According to hybrid DFT (HSE06), La on Si's site with added H near the interface of nitrided SiO2 on the polar faces of 4H-SiC (2.9 Å into the 4H-SiC from interface 1, the Si face, (0001), of 4H-SiC against nitrided SiO2) (remark: one site in one model; one charge is only metastable; not checked against measurements) has a -1/-2 CTL referenced to the 4H-SiC VBM of 3.18 eV.
At the r2SCAN on HSE06 geometries level, F on O's site next to Ti on Hf's site in HfSiO4 (space group I41/amd) (charge 0, spin 1/2, about Cs symmetry, nucleus: Si with 4 O at 1.62 to 1.63 Å, 3.45 Å from the atom with the most spin) shows a spin-up minus spin-down electron count in the atom's Voronoi cell of 0.002 electrons.
According to DFT-PBEsol, randomly distributed substitutional As on Ru sites in ruthenium (Ru) (space group P63/mmc) (3.1 per 100 lattice sites) has a mass density of 12.5 g/cm³ and a ΔV/V_0 vs. the defect-free crystal with equal site count (uncertainty ≥ 0.5 percentage points) of 0.3 %.
According to HISS, V_O near the Al2O3/In0.5Ga0.5As(001) interface (As-terminated In0.5Ga0.5As) (5.2 Å into the amorphous Al2O3 from interface 1, the upper As-terminated (001) face of In0.5Ga0.5As against Al2O3, total charge 0, reaction: the O vacancy + H2 → 2 H on its cations) (remark: one path at one site in one model; not checked against measurements) has a ΔE‡ (forward) of 0.43 eV, a reverse energy barrier of 2.06 eV and a reaction energy (negative = exothermic) of -1.63 eV.
According to harmonic transition-state theory on optB88-vdW//rev-vdW-DF2, the reaction NbCp2* → Nb(Cp)* + (Cp)* on Si-terminated NbSi2(10-12) (remark: the same calculation in rev-vdW-DF2 missed its lab check on barriers; an adsorbate's ring lies on the surface, and has nearly left its metal) has a log₁₀ of the forward rate constant k_f (s⁻¹) at 200 °C of 11.5, a log₁₀ of the forward rate constant k_f (s⁻¹) at 300 °C of 11.9 and a log₁₀ of the forward rate constant k_f (s⁻¹) at 400 °C of 12.1.
According to hybrid DFT (HSE06), N on O's site near the interface of Al2O3 on GaN(0001) (0.8 Å into the amorphous Al2O3 from interface 1, the Ga face, (0001), of GaN against Al2O3, at a site bonded to 2 Al + 1 Ga, Fermi level at the VBM of GaN, against N2 molecules and O2 molecules) (remark: one site in one model; not checked against measurements) has an E^f (q = +1) of 4.00 eV, an E^f (q = 0) of 5.00 eV and an E^f (q = -1) of 6.30 eV.
At the DFT-PBEsol level, the band of the symmetric C-H stretch of CH3 bonded to N (6 modes per cell) at the reacting site after the step Ge-H* + Hf(NMe2)4 → Ge-Hf(NMe2)3* + HNMe2 on Ge(111), with one H on each top Ge atom (1.2 nm² cell) (remark: the product may have lower forms) shows an ω_harm (intensity-weighted mean) of 2880 cm-1.
According to DFT (r2SCAN), vacancy-mediated migration of In in molybdenum phosphide (MoP) (space group P-6m2) (on P's site, paired with a vacancy of P) has a QTAIM (Bader) net atomic charge of In at the saddle point of -0.02 e, a m_In at the TS of 0 μB, a relaxation volume at the saddle point of 7.1 Å³, a closest In-Mo contact in the saddle-point configuration of 2.47 Å and a closest In-P contact in the saddle-point configuration of 2.47 Å.
At the rev-vdW-DF2 level, the splitting of adsorbed WCl5 into adsorbed WCl4 and one Cl adatom on the Si-terminated (112) face of tetragonal WSi2 precovered with chlorine at an areal density of 6.4 atoms/nm² (1.24 nm² cell) (remark: this method missed its lab check on clean surfaces' barriers; the layer has a lower arrangement that the search missed; the saddle has no imaginary mode on a rigid slab; the surface itself rearranges; the layer rearranges into a lower form than its reference; may include a further rebuilding of the surface; it binds differently on the clean surface) shows a transition-state energy relative to that on the clean surface, both referenced to the gas phase of 3.20 eV.
At the DD-PBE0 on HSE06 geometries level, Tc on the Si site in alpha-quartz silica (space group P3221) (charge 0, spin 1/2, about C2 symmetry, nucleus: Si with 4 O at 1.61 to 1.62 Å, 3.16 Å from the atom with the most spin, mean of 2 alike) (remark: the ground state is unsure) shows a spin-up minus spin-down electron count in the atom's Voronoi cell of 0.005 electrons.
According to DFT (r2SCAN), a free-standing 0.62 nm diameter [111] nanowire of ZrN (space group Fm-3m) (20 atoms per repeat, as Zr10N10, 300 K, current along the wire) (remark: not checked against measurements; magnetic here, unlike the bulk, perhaps spuriously; another spin state competes; gapped, so only thermal carriers conduct and the value is very unsure) has a G_ball of 0.0739 G₀, a Sharvin conductance per unit area of 0.0189 ×10¹⁵ S/m², an area-normalized ballistic conductance relative to bulk of 0.0163 and a σ/σ_bulk (same constant τ) of 0.0032.
At the RPBE//rev-vdW-DF2 level, bond cleavage in CH3CH2OH* yielding CH3CH2O* and H* on the (110) facet of Mo after preadsorption of 2.3 C5H4Et per nm² (1.75 nm² cell) (remark: the reactant is unbound in this method, so this means little) shows a forward barrier E_a,fwd, referenced to the adsorbed reactant of 0.49 eV.